Computed values

## trigonal Mo$_{2}$S$_{3}$Se (P$\bar{3}$m1), +3% equibiaxial strain in (0001), other strain components zero
LDA results
harmonic mean of the directional hole effective masses: 0.678 m₀
energy relative to the unstrained structure: 26.97 meV/atom
mean biaxial stress (tension positive): 7.590 GPa

## tetragonal LaLuAl$_{2}$O$_{6}$ (P4/mmm)
PBEsol results
remark: doubtful
harmonic mean of the directional hole effective masses: 0.856 m₀

## 4H-ZnS (P63mc), +1.5% biaxial strain in the (0001) plane
PBE results
harmonic mean of the directional hole effective masses: 0.401 m₀
energy relative to the unstrained structure: 3.640 meV/atom
mean biaxial stress (tension positive): 2.071 GPa
experimental value: unstrained ZnS (phase not stated): hole mass 0.58 m_e

## W4S7Se (P3m1), -3% uniaxial strain along [11-20], other dimensions held
GFN1-xTB (tight binding) results
remark: doubtful: it relaxed to a cell whose proportions differ from the given one's by over 8%
harmonic mean of the directional hole effective masses: 0.807 m₀
energy relative to the unstrained structure: 10.76 meV/atom
axial stress under uniaxial loading (tensile positive): -6.979 GPa

## spinel Lu$_{2}$CdS$_{4}$
PBE+D3(BJ) results
harmonic mean of the directional hole effective masses: 0.445 m₀

## cubic perovskite AlBiO$_{3}$, at 2.5 gigapascals
r2SCAN+SOC results
remark: doubtful
harmonic mean of the directional hole effective masses: 1.203 m₀

## h-boron nitride, (0001) biaxial strain, ε = +3%
non-SCC DFTB+LJ (tight binding) results
remark: doubtful
harmonic mean of the directional hole effective masses: 1.077 m₀

## tetragonal Ga$_{5}$PSb$_{4}$ (I$\bar{4}$)
PBEsol results
harmonic mean of the directional hole effective masses: 0.050 m₀

## anti-K2NiF4-type Ca$_{4}$As$_{2}$O
PBE results
harmonic mean of the directional hole effective masses: 0.341 m₀

## rhombohedral PbCdSSe (R3m)
PBEsol results
harmonic mean of the directional hole effective masses: 0.426 m₀
G$_{VRH}$: 25.80 GPa
polycrystalline Young's modulus (Hill): 68.55 GPa
second-order elastic constant C$_{11}$: 99.39 GPa
second-order elastic constant C$_{12}$: 49.89 GPa

## Pb2HfTiO6 (P4mm)
PBEsol results
harmonic mean of the directional hole effective masses: 0.512 m₀

## rhombohedral RbLiNb$_{2}$O$_{6}$ (R3)
PBE results
harmonic mean of the directional hole effective masses: 2.992 m₀